Simulation summary

1. Hf2TcAl (Fm-3m), (331) surface: r²SCAN vacuum work function 4.13 eV
2. Cd₃Dy₂Ni₂ (Cmmm): r²SCAN mass density 9.09 g/cm^3, decomposition energy (negative if stable) 14 meV per atom, total density of states (TDOS) at EF 0.51 per eV per atom
3. dolomite (calcium magnesium dicarbonate): HSE06 calculated minimum direct energy gap 7.68 eV
4. BeZnSn2As4 (I-4), (112) surface: r²SCAN (remark: may be polar) γ_surf 0.82 J m-2
5. chalcopyrite CdGeAs2 (I-42d): r2SCAN+rVV10 maximum directional lattice thermal conductivity at 300 K from the Boltzmann transport equation with r2SCAN 7.07 W/(m K)
6. ordered GeSe₀.₈₇₅S₀.₁₂₅ (P1̄): HSE06 calculated band gap Eg 1.41 eV
7. CoGe₂Zr (Cmcm): r2SCAN+rVV10 mass density 7.75 g/cm^3, decomposition energy (negative if stable) 137 meV per atom, energy of cohesion 5.19 eV atom⁻¹, total density of states (TDOS) at EF 0.45 per eV per atom
8. Cu2HgIn2 (P4/mbm): r²SCAN total magnetic moment per atom 0.00 μ_B/atom
9. LiCa3Te4 (Pm-3m): r2SCAN+rVV10 heat of formation -1.54 eV atom⁻¹
10. Ag2CdSiS4 (Pna21), (210) surface: r²SCAN γ_surf 0.29 J m-2
11. Cu₂GeSeTe₃Zn (Cm): r2SCAN+rVV10 shear modulus G 27 GPa, elastic modulus (E) 71 GPa
12. AgAlSiSe4 (I-4): HSE06 calculated band gap Eg 3.15 eV
13. CdZrN2 (P3m1): HSE06 300 K lattice thermal conductivity (LTC) along a from the Peierls–Boltzmann equation using HSE06 8.79 W/(m K), HSE06-BTE κl ∥ b at 300 K 8.79 W/(m K), HSE06 κph(300 K) along the crystallographic c axis from the Peierls–Boltzmann equation 6.09 W/(m K), MFP below which phonons contribute 50% of κ_lat at 300 K (HSE06, BTE) 18.8 nm, average isotopically pure lattice thermal conductivity at 300 K (BTE, HSE06) 8.03 W/(m K), relative contribution of four-phonon processes to the scattering of heat-carrying modes at 300 K, from the Boltzmann transport equation with HSE06 8.2 %
14. chalcopyrite AgGaSe2 (I-42d): Meep, on r2SCAN+rVV10 with the gap of HSE06 extinction ratio of the wire-grid polariser at a wavelength of 193 nm 32.5 dB, wire-grid polarizer transmittance at 193 nm 26 %
15. SrBi2Te4 (R-3m): r²SCAN mass density 6.51 g/cm^3, decomposition energy (negative if stable) 38 meV per atom, energy of cohesion 2.94 eV atom⁻¹
16. In6TeO12 (R-3): r2SCAN with the gap of HSE06, with independent particles 248 nm k value of the film 0.34, 248 nm refractive index (RI) of the film 2.22
17. CdZn2Se3 (Cc): r2SCAN+rVV10 atomic volume 24.3 Å3/atom
18. chalcopyrite magnesium silicon arsenide: r²SCAN lattice thermal conductivity along [001] at 300 K obtained by solving the BTE with r2SCAN force constants 21.35 W/(m K)
19. (213̄1)-oriented BMn₆Si₂ surface (P6̄2m): r²SCAN γ_surf 2.06 J m-2
20. Al₃ZnZr₂ (P6₃/mmc): LDA bulk modulus B0 126 GPa
21. LaO₆RuSrZn (F4̄3m): HSE06 calculated band gap Eg 2.40 eV
22. (2 0 1̄)-oriented O₁₂Y₄Zr₃ surface (P1): r²SCAN γ_surf 1.12 J m-2
23. Ca6ZrO8 (Fm-3m): r²SCAN bulk modulus B0 108 GPa
24. hexagonal GaMnPt (P6₃/mmc): r²SCAN imaginary part of the interband dielectric function averaged over 800–2500 nm 17.3, average 700–1350 nm optical absorption per particle volume for a small spherical nanoparticle in water 6.9 μm² per μm³, average 400–700 nm optical absorption per particle volume for a small spherical nanoparticle in water 20.6 μm² per μm³